Computed values

r2SCAN+rVV10, without spin-orbit coupling, at 300 K gives CaCdSe2 (space group P-4m2, no. 115) a DOS effective mass of electrons mde of 0.22 m_0 and a density of states effective mass of holes mdh of 5.34 m_0.
DFT-r2SCAN predicts that Bi4GeS7 (space group P-3m1, no. 164) has a DOS effective mass of electrons mde of 0.40 m_0, a density of states effective mass of holes mdh of 0.52 m_0, an average hole effective mass (r2SCAN) of 0.48 m_0, a minimum energy separation to the next conduction band for states near the CBM of 0.09 eV, a lightest principal electron mass of 0.19 m_0 and a m*e along the heaviest axis of 10.55 m_0.
r2SCAN+rVV10 gives Ba2ZnSi2O7 (space group C2/c) a DOS effective mass of electrons mde of 0.43 m_0, a density of states effective mass of holes mdh of 4.24 m_0, a minimum energy separation to the next conduction band for states near the CBM of 0.92 eV, a lightest principal electron mass of 0.43 m_0, a m*e along the heaviest axis of 0.45 m_0 and an energy of the lowest opposite-spin conduction state above the conduction band minimum of 0.00 eV.
r2SCAN+rVV10 gives Sm3SbO3 (space group C2/m) a DOS effective mass of electrons mde of 3.57 m_0, a density of states effective mass of holes mdh of 1.51 m_0, a minimum energy separation to the next conduction band for states near the CBM of 0.18 eV, a lightest principal electron mass of 1.35 m_0, a m*e along the heaviest axis of 4.95 m_0 and an energy of the lowest opposite-spin conduction state above the conduction band minimum of 0.00 eV.
DFT-r2SCAN gives InGa2AlO6 (space group Cm, no. 8) a DOS effective mass of electrons mde of 0.29 m_0, a density of states effective mass of holes mdh of 5.27 m_0, a minimum energy separation to the next conduction band for states near the CBM of 3.28 eV, a lightest principal electron mass of 0.27 m_0, a m*e along the heaviest axis of 0.30 m_0 and an energy of the lowest opposite-spin conduction state above the conduction band minimum of 0.00 eV.
r2SCAN+U+rVV10, without spin-orbit coupling, at 300 K gives BiGaO3 (space group Pnma, no. 62) a DOS effective mass of electrons mde of 1.62 m_0 and a density of states effective mass of holes mdh of 3.45 m_0.
DFT-r2SCAN predicts that Al2Se3 (space group Cc) has a DOS effective mass of electrons mde of 0.25 m_0, a density of states effective mass of holes mdh of 3.04 m_0, a minimum energy separation to the next conduction band for states near the CBM of 0.43 eV, a lightest principal electron mass of 0.21 m_0, a m*e along the heaviest axis of 0.29 m_0 and an energy of the lowest opposite-spin conduction state above the conduction band minimum of 0.00 eV.
DFT-r2SCAN gives Sr2SiS4 (space group P21/m, no. 11) a DOS effective mass of electrons mde of 1.02 m_0, a density of states effective mass of holes mdh of 2.28 m_0, a minimum energy separation to the next conduction band for states near the CBM of 0.37 eV, a lightest principal electron mass of 0.58 m_0, a m*e along the heaviest axis of 1.61 m_0 and an energy of the lowest opposite-spin conduction state above the conduction band minimum of 0.00 eV.